DFT results

Crystal; System; Functional; Remark; E_max of the proposed path vs. gas-phase reactant [eV]
Al(CH3CH(CH2)CH3)3(ads) → Al(CH3CH(CH2)CH3)2(ads) + CH3CH(CH2)CH3(ads) on NiAl(110) (Al/Ni termination) precovered with 7.3 CO per nm²; 1.64 nm² surface supercell; optB88-vdW//rev-vdW-DF2; "the same calculation in rev-vdW-DF2 missed its lab check on clean surfaces' barriers; the barrier may be far too high, as the top wasn't joined to the reactant; any barrier to entering the layer is left out; no saddle, as the path falls straight to the products"; -0.30
reaction AlH3(N(CH3)3)* → AlH2(N(CH3)3)* + H* on Al-terminated Al3Ti(110) precovered with 10.0 Cl per nm²; 1.4 nm² surface supercell; rev-vdW-DF2; "this method missed its lab check on clean surfaces' barriers; the layer has a lower arrangement that the search missed; the surface itself rearranges; the layer rearranges into a higher form than its reference, and a lower one may exist; may include a further rebuilding of the surface; any barrier to entering the layer is left out; no saddle, and the path may rise further"; -0.71
the reaction AlH3(N(CH3)3)* → AlH3* + N(CH3)3* on Mo(110) precovered with 3.6 N(CH3)2 per nm²; 1.12 nm² cell; optB88-vdW//rev-vdW-DF2; "the same calculation in rev-vdW-DF2 missed its lab check on clean surfaces' barriers; the layer rearranges into a higher form than its reference, and a lower one may exist; no saddle, and the path may rise further"; -0.46
reaction AlH2(Cp)* → AlH2* + (Cp)* on Al-terminated Ni2Al3(10-11); -; optB88-vdW//rev-vdW-DF2; "the same calculation in rev-vdW-DF2 missed its lab check; an earlier saddle may be higher; no saddle was found on the path"; -2.11